Calculations on the reaction Ni(dmap)2(g) + 3 SiH2Cl2(g) → NiSi2(s) + CH3N(CH3)CH2C(CH3)O(g) + CH3CHCH2(g) + CH3NCH2(g) + SiCl2(g) + H2(g) + 4 HCl(g) + H2O(g) (dmap: 1-dimethylamino-2-propoxide) with CCSD(T) with measured sublimation enthalpies and rev-vdW-DF2's formation energy of the solid yield a reaction enthalpy at 298 K of 4.89 eV. With ωB97M(2) with measured sublimation enthalpies, we obtain for the reaction Rh(CH2CHCH2)(CO)2(g) + 7/2 H2(g) → Rh(s) + 2 CO(g) + 3 CH4(g) (remark: the same calculation in ωB97M-V missed its lab check) a reaction enthalpy at 298 K of -2.47 eV.